DFT results

Calculations on a surface Al atom (bonded to 6 Ru and 3 Al, and to Ti of the adsorbate; 0.1 Å below the adsorbate-free surface's top heavy atom; one of 2 alike) beside reacted TiBr4 (split into Br3Ti (on Al and Ru) and Br (on Ru)) on bare RuAl(110) (coverage 1.00 per nm²) with PBEsol ΔSCF on r2SCAN+rVV10 geometries (remark: its lab check passed, but had no case like this; its calibration, in a metal, may not carry over; other products may be lower) yield an Al 2p3/2 binding energy (referenced to the Fermi level, calibrated to one measured line) of 71.96 eV.
With HSE06 ΔSCF on r2SCAN+rVV10 geometries, we obtain for a surface Al atom (bonded to 5 O, and to F of the adsorbate; 3.5 Å below the adsorbate-free surface's top heavy atom) beside intact adsorbed ClF3 on amorphous Al₂O₃ surface with OH at an areal density of 7.2 nm⁻² (coverage 0.90 per nm²) (remark: its lab check passed, but had no case like this; one small patch, and a learned potential made the glass; the surface is metastable, as it has a lower form; its calibration, in a metal, may not carry over; at best metastable, as a reacted form is lower) an Al 2p3/2 BE (vs. E_vac of the adsorbate-free surface, one-point calibration to experiment) of 79.25 eV.
With r2SCAN ΔSCF on r2SCAN+rVV10 geometries, we obtain for a surface Al atom (bonded to 3 N, and to C of the adsorbate; 0.1 Å above the adsorbate-free surface's top heavy atom) beside reacted CF2 (split into CF (on Al and N) and F (on Al)) on pristine AlN(101̄0) (coverage 1.08 per nm²) (remark: its lab check passed, but had no case like this; its calibration, in a metal, may not carry over; other products may be lower) an Al 2p3/2 BE (vs. E_vac of the adsorbate-free surface, one-point calibration to experiment) of 78.42 eV.